AgCdRbSe$_2$ (I$\bar{4}$m2, #119) by GGA-PBEsol => CBM effective mass 0.12 m_0
AlGaTe$_3$ (Imm2, #44), 1 + 1 superlattice by WC => CBM effective mass 0.30 m_0
Br$_3$I$_3$Rb$_2$Zr (R$\bar{3}$m, #166), 2 + 2 superlattice by HSE06 (remark: doubtful) => CBM effective mass 1.44 m_0
Ga$_4$SSe$_3$Te$_2$ (Cm, #8) by r²SCAN => CBM effective mass 0.38 m_0
AlGaRb$_2$S$_4$ (C2, #5), 1 + 1 superlattice by r²SCAN => CBM effective mass 0.41 m_0
C$_2$GaInO$_2$Y$_2$ (P3m1, #156), 1 + 1 superlattice by GGA-PBEsol => CBM effective mass 0.66 m_0
cubic boron arsenide (F$\bar{4}$3m, #216) by GGA-PBEsol => CBM effective mass 0.29 m_0
HfO$_6$Pb$_2$Zr (Amm2, #38), 1 + 1 superlattice by r²SCAN => CBM effective mass 0.35 m_0
Pb2Sn2TeSSe2 (Cm), 2 + 2 superlattice by r2SCAN+rVV10 => CBM effective mass 0.24 m_0
CoIrNb$_2$Si$_2$ (P$\bar{4}$m2, #115), 1 + 1 superlattice by r²SCAN (remark: doubtful: two programs disagree under PBEsol) => CBM effective mass 0.23 m_0
MnWO4 (P2/c, no. 13) by GGA-PBEsol (remark: not the ground state) => CBM effective mass 1.60 m_0
AsGa$_2$P (Pmc2$_1$, #26), 1 + 1 superlattice by HSE03 => CBM effective mass 0.17 m_0
CaMgN$_3$Nb (C2, #5) by r²SCAN => CBM effective mass 0.61 m_0
SeTeZn$_2$ (I$\bar{4}$2d, #122) by MS0 => CBM effective mass 0.10 m_0
KRbBr2F2 (Cmmm, No. 65), superlattice, 1/1 stacking by GGA-PBEsol => CBM effective mass 1.05 m_0
K2CAs2 (C2/m) by r²SCAN (remark: doubtful) => CBM effective mass 1.19 m_0
H$_6$MgSr$_2$ (P$\bar{3}$m1, #164) by rSCAN (remark: doubtful) => CBM effective mass 0.42 m_0
cubic perovskite YAlO3 (Pm-3m) by LDA => CBM effective mass 0.44 m_0
ScNbO4 (P21212) by GGA-PBEsol => CBM effective mass 1.92 m_0
AuCs$_2$CuTe$_2$ (C2/m, #12) by r2SCAN+D4 => CBM effective mass 0.34 m_0
InS (indium monosulfide) (Pnnm, #58) by GGA-PBEsol => CBM effective mass 0.24 m_0 [experiment: electron mass = 0.4 m_e (orthorhombic)]
LaLiSSrTe$_2$ (Cmcm, #63) by r²SCAN => CBM effective mass 0.48 m_0
RbAgC2 (P42/mmc) by r²SCAN => CBM effective mass 0.41 m_0
Ba2SrMgSe4 (P2/m) by BEEF-vdW (remark: doubtful) => CBM effective mass 0.45 m_0
AgAlCuGaSe$_2$Te$_2$ (C2, #5), 1 + 1 superlattice by GGA-PBEsol => CBM effective mass 0.06 m_0
BaCaSTe (P21/m) by r²SCAN (remark: doubtful) => CBM effective mass 0.41 m_0
wurtzite gallium arsenide (P6$_3$mc, #186) by HSE03 => CBM effective mass 0.06 m_0 [experiment: GaAs (zinc blende, F-43m): electron mass = 0.067 m_e (0 K)]
AlInK$_2$Sb$_2$ (Cm, #8), 1 + 1 superlattice by GGA-PBEsol => CBM effective mass 0.17 m_0
AsGa$_4$P$_2$Sb (Pm, #6), 2 + 2 superlattice by AM05 (remark: doubtful: the gap is so narrow that the bands may be inverted) => CBM effective mass 0.06 m_0
Cl$_4$Li$_2$Mn (Cmmm, #65) by r²SCAN (remark: doubtful) => CBM effective mass 1.80 m_0
K6OSSe (P3m1), superlattice, 1/1 stacking by optB88-vdW => CBM effective mass 0.32 m_0
Al$_2$AsSb (P$\bar{4}$2$_1$m, #113), 2 + 2 superlattice by GGA-PBEsol => CBM effective mass 0.25 m_0